[PBEsol + Landauer transport] Σ9 (114)[1-10] symmetric tilt grain boundary in rock-salt TiN (remark: the same calculation in r2SCAN missed its lab check on pure metals' clean boundaries): areal resistance = 1.98 fΩ m², average probability of electron reflection = 70.3 %, specific Landauer conductance (per unit area) = 0.3555 ×10¹⁵ S/m²
[PBEsol + Landauer transport] Cu/TaN/Cu trilayer of fcc Cu(111) and N-terminated rock-salt TaN(111), 7 atomic planes thick, listed from the bottom up, matched at 13:9:13 surface cells, strained by up to 1.5%, each crystal's close-packed rows turned from the last one's by 14° then 14°, the two leads aligned (remark: the same calculation in r2SCAN missed its lab check on sharp joins of pure metals; an idealized interface; a layer is distorted or partly rebuilt): areal resistance = 4.08 fΩ m², average probability of electron reflection = 81.9 %, specific Landauer conductance (per unit area) = 0.2008 ×10¹⁵ S/m²
[PBEsol + Landauer transport] Si-terminated fluorite CoSi2(111) / Si-terminated fluorite NiSi2(111) junction, listed from the bottom up, strained by up to 0.7%, close-packed rows parallel (remark: the same calculation in r2SCAN missed its lab check on sharp joins of pure metals; an idealized interface): areal resistance = 2.01 fΩ m², mean electron reflectivity (incidence from the lower CoSi2) = 64.8 %, average reflection probability of electrons arriving from the overlying NiSi2 = 53.1 %, specific Landauer conductance (per unit area) = 0.2940 ×10¹⁵ S/m²
[PBEsol + spin-orbit coupling + Landauer transport] TaN (11-21) twin boundary (WC type) (remark: the same calculation in r2SCAN missed its lab check on pure metals' clean boundaries; sensitive to the cell, as the crystal has few channels; may not be converged): areal resistance = 272 fΩ m², average probability of electron reflection = 82.1 %, specific Landauer conductance (per unit area) = 0.003020 ×10¹⁵ S/m²
[LAK + Landauer transport] the Σ27 (115)[1-10] symmetric tilt grain boundary in fcc Al (remark: the same calculation in r2SCAN missed its lab check): areal resistance = 0.298 fΩ m², average probability of electron reflection = 29.8 %, specific Landauer conductance (per unit area) = 0.9994 ×10¹⁵ S/m²
[PBEsol + Landauer transport] the Σ31 (651)[-111] symmetric tilt grain boundary in bcc Ta (remark: the same calculation in r2SCAN missed its lab check; may depend on the cell's size): areal resistance = 0.494 fΩ m², average probability of electron reflection = 46.5 %, specific Landauer conductance (per unit area) = 0.9419 ×10¹⁵ S/m²
[PBEsol + spin-orbit coupling + Landauer transport] asymmetric (-9 3 4)/(-5 -1 20) grain boundary with a misorientation of 60° in C11b WSi2 (remark: the same calculation in r2SCAN missed its lab check on pure metals' clean boundaries; a form of nearly equal energy has another resistance; sensitive to the cell, as the crystal has few channels): areal resistance = 14.7 fΩ m², R̄ (incident from (-9 3 4) grain) = 65.9 %, R̄ (incident from (-5 -1 20) grain) = 72.0 %, specific Landauer conductance (per unit area) = 0.04684 ×10¹⁵ S/m²
[LDA + Landauer transport] B20 CoSi(001) / 4 atomic planes of hcp Ru(0001) / B20 CoSi(001) junction, listed from the bottom up, matched at 5:15:5 surface cells, strained by up to 1.7%, each crystal's close-packed rows turned from the last one's by 3° then 3° (remark: the same calculation in r2SCAN missed its lab check on sharp joins of pure metals; an idealized interface; sensitive to the cell, as the crystal has few channels; its magnetic state is unsure): areal resistance = 31.1 fΩ m², average probability of electron reflection = 70.7 %, specific Landauer conductance (per unit area) = 0.02274 ×10¹⁵ S/m²
[r2SCAN + Landauer transport] CsCl-type RuAl Σ3 (441)/(225)[1-10] asymmetric tilt boundary (remark: this method missed its lab check on pure metals' clean boundaries; may not be converged): areal resistance = 1.49 fΩ m², R̄ (incident from (441) grain) = 67.1 %, R̄ (incident from (225) grain) = 66.7 %, specific Landauer conductance (per unit area) = 0.4492 ×10¹⁵ S/m²
[PBEsol + Landauer transport] Σ19 (116)[1-10] symmetric tilt grain boundary in CsCl-type RhAl (remark: the same calculation in r2SCAN missed its lab check on pure metals' clean boundaries): areal resistance = 2.26 fΩ m², average probability of electron reflection = 51.5 %, specific Landauer conductance (per unit area) = 0.2280 ×10¹⁵ S/m²
[r2SCAN + Landauer transport] Σ67 (972)[-111] symmetric tilt grain boundary in fcc Ir (remark: this method missed its lab check; may not be converged): areal resistance = 0.485 fΩ m², average probability of electron reflection = 49.4 %, specific Landauer conductance (per unit area) = 1.019 ×10¹⁵ S/m²
[r2SCAN + Landauer transport] interlayer of nitrogen (3.5 atoms/nm²) sandwiched between two (111) surfaces of L1_2-ordered Al3Sc, listed from the bottom up, close-packed rows parallel, the two leads twinned (remark: this method missed its lab check on sharp joins of pure metals; an idealized interface): areal resistance = 1.70 fΩ m², average probability of electron reflection = 47.8 %, specific Landauer conductance (per unit area) = 0.2815 ×10¹⁵ S/m²
[r2SCAN + Landauer transport] the fcc Ir(111) / L12 Al3Sc(111) junction, listed from the bottom up, matched at 13:3 surface cells, strained by up to 1.1%, each crystal's close-packed rows turned from the last one's by 16° (remark: this method missed its lab check on sharp joins of pure metals; an idealized interface): areal resistance = 1.53 fΩ m², mean electron reflectance for upward incidence from the lower Ir = 80.1 %, average reflection probability of electrons arriving from the overlying Al3Sc = 32.5 %, specific Landauer conductance (per unit area) = 0.3679 ×10¹⁵ S/m²
[LAK + Landauer transport] Σ5 (210)[001] symmetric tilt grain boundary in θ-CuAl2 (remark: the same calculation in r2SCAN missed its lab check on pure metals' clean boundaries; may include another fault beside the boundary): areal resistance = 0.646 fΩ m², average probability of electron reflection = 36.8 %, specific Landauer conductance (per unit area) = 0.5691 ×10¹⁵ S/m²
[PBEsol + Landauer transport] contact between two (001) faces of C54-phase TiSi2 with 6.8 interfacial carbon atoms per square nanometer, listed from the bottom up, close-packed rows parallel, with a the shortest axis and c the longest (remark: the same calculation in r2SCAN missed its lab check on sharp joins of pure metals; an idealized interface; a lower structure may exist): areal resistance = 2.80 fΩ m², average probability of electron reflection = 60.1 %, specific Landauer conductance (per unit area) = 0.2147 ×10¹⁵ S/m²
[PBEsol + Landauer transport] Σ59 (3 3 10)[1-10] symmetric tilt grain boundary in bcc Mo (remark: the same calculation in r2SCAN missed its lab check): areal resistance = 0.890 fΩ m², average probability of electron reflection = 53.0 %, specific Landauer conductance (per unit area) = 0.5952 ×10¹⁵ S/m²
[r2SCAN + Landauer transport] the Σ15 (5-12)[11-2] symmetric tilt grain boundary in bcc Nb (remark: this method missed its lab check): areal resistance = 0.589 fΩ m², average probability of electron reflection = 52.9 %, specific Landauer conductance (per unit area) = 0.8988 ×10¹⁵ S/m²
[LAK + Landauer transport] Σ5 (001) twist grain boundary in bcc W (remark: the same calculation in r2SCAN missed its lab check): areal resistance = 2.30 fΩ m², average probability of electron reflection = 64.2 %, specific Landauer conductance (per unit area) = 0.2796 ×10¹⁵ S/m²
[r2SCAN + Landauer transport] asymmetric 41.0° grain boundary (1 -11 7)/(3 -3 1) (Σ57) in fluorite CoSi2 (remark: this method missed its lab check on pure metals' clean boundaries; a form of nearly equal energy has another resistance): areal resistance = 2.35 fΩ m², R̄ (incident from (1 -11 7) grain) = 65.0 %, R̄ (incident from (3 -3 1) grain) = 65.5 %, specific Landauer conductance (per unit area) = 0.2782 ×10¹⁵ S/m²
[PBEsol + Landauer transport] hcp Ru(0001) capped with CsCl-type RuAl(110), listed from the bottom up, matched at 15:8 surface cells, strained by up to 2%, close-packed rows parallel (remark: the same calculation in r2SCAN missed its lab check on sharp joins of pure metals; an idealized interface): areal resistance = 1.07 fΩ m², mean electron reflectance for upward incidence from the lower Ru = 65.4 %, average reflection probability of electrons arriving from the overlying RuAl = 57.9 %, specific Landauer conductance (per unit area) = 0.5733 ×10¹⁵ S/m²
[r2SCAN + Landauer transport] fcc Rh(111) / L12 Al3Sc(111) junction, listed from the bottom up, matched at 13:3 surface cells, strained by up to 1.7%, each crystal's close-packed rows turned from the last one's by 16° (remark: this method missed its lab check on sharp joins of pure metals; an idealized interface; it has moments that may be an artifact): areal resistance = 1.29 fΩ m², mean electron reflectance for upward incidence from the lower Rh = 81.1 %, average reflection probability of electrons arriving from the overlying Al3Sc = 24.8 %, specific Landauer conductance (per unit area) = 0.4114 ×10¹⁵ S/m²
[PBEsol + Landauer transport] bcc W(110)/O (3 at./nm²)/fcc Cu(111) stack, listed from the bottom up, matched at 14:18 surface cells, strained by up to 1.3%, each crystal's close-packed rows turned from the last one's by 6° (remark: the same calculation in r2SCAN missed its lab check on sharp joins of pure metals; an idealized interface): areal resistance = 1.59 fΩ m², mean electron reflectance for upward incidence from the lower W = 56.5 %, average probability that an electron coming from the upper Cu is reflected = 65.6 %, specific Landauer conductance (per unit area) = 0.3842 ×10¹⁵ S/m²
[r2SCAN + Landauer transport] fcc copper(111) / fcc iridium(111), mean of 3 small samples, listed from the bottom up, matched at 13:12 surface cells, strained by up to 1.7%, each crystal's close-packed rows turned from the last one's by 16°, with about 25% of the atoms exchanged at random between the two interfacial planes (remark: this method missed its lab check on sharp joins of pure metals; the mixing is imposed, and needn't be stable): areal resistance = 0.673 fΩ m²
[r2SCAN + Landauer transport] antiphase boundary on (1 1 0) with displacement vector 1/2[1 -1 0] in L12 Al3Li (remark: this method missed its lab check on pure metals' clean boundaries): areal resistance = 0.191 fΩ m², average probability of electron reflection = 15.0 %, specific Landauer conductance (per unit area) = 0.7858 ×10¹⁵ S/m²